Calculated properties

formula & symmetry & functional & calculated E$_{g}$ (direct) [eV] \\
\hline
RhO(OH) (rhodium(III) oxide hydroxide) & Pmn2$_{1}$, #31 & r2SCAN & 1.69 \\